Calculated properties

Calculations on an O atom (bonded to 2 In, 1 Ga and 1 Zn; 3.77 Å from the defect) at interstitial H (charge -1; as a hydroxyl; nearest metals Zn at 2.2 Å, In at 2.4 Å, In at 2.6 Å, In at 2.8 Å and Ga at 3.3 Å) in amorphous In-Ga-Zn-O (In:Ga:Zn = 2:3:1) with DFT-r2SCAN (remark: not checked against measurements; a learned potential made the glass; metals trap two of the electrons, and in HSE06 such forms are almost never as stable as charge +1; without the cell's charged background, about 0.2 eV higher per unit of positive charge; with the core hole its sign may differ) yield an initial-state O 1s binding-energy shift (relative to its element's mean in the defect-free film) of -0.12 eV and an initial-state O 1s binding-energy shift (relative to the same atom without the defect) of -0.05 eV.

With PBEsol ΔSCF on HSE06 geometries, we obtain for an O atom (bonded to 1 H at 0.99 Å, 1 Zn at 2.05 Å and 1 In at 2.15 Å; bonded to the added H; 3.4 Å into the amorphous InGaZn4O7 from the interface) at an O vacancy with added NH (charge +6; 1.6 Å into the amorphous InGaZn4O7 from the interface) in a stack of amorphous HfO2 on an amorphous InGaZn4O7 substrate (remark: atoms' shifts narrowly missed their lab check; one small model of the interface; includes a wider rearrangement of the stack; an unsure alignment; atoms move off their sites; the passivant doesn't stay bonded at the defect) a core-level O 1s binding-energy shift (relative to the same atom without the defect) of 1.11 eV, an initial-state part of the O 1s shift (relative to the same atom without the defect) of 0.50 eV and a final-state (screening) part of the O 1s shift (relative to the same atom without the defect) of 0.61 eV.

With r²SCAN+rVV10, we obtain for the band of the O-H stretch of OH bonded to Al (2 modes per cell) at the reacting site before the step Al-O-H* + HfCl4 → Al-O-HfCl3* + HCl (earlier: AlMe3 monomer binds at O-H and loses Me as CH4, then H2O replaces the grafted group's Me with OH, releasing CH4 (twice)) on α-cristobalite SiO2(101) with a single-silanol density of 4.9 nm⁻² (lateral cell size 1.6 nm²) (remark: such values missed their lab check in r2SCAN+rVV10) a harmonic wavenumber (intensity-weighted mean) of 3887 cm-1, an anharmonic wavenumber (Morse estimate) of 3703 cm-1 and a harmonic wavenumber with D in place of H of 2831 cm-1.

Calculations on Pca2₁ HfO2 with 6.25% Sc on cation sites, compensated by vacancies on 1.56% of O sites (lattice-matched to the polar phase's (001) plane under +1% biaxial strain, own minimum-energy orientation, cation disorder from a single Hf30Sc2O63 SQS) with DFT-PBEsol (remark: not checked against measurements) yield an energy relative to the polar Pca21 film of -5.4 meV per formula unit.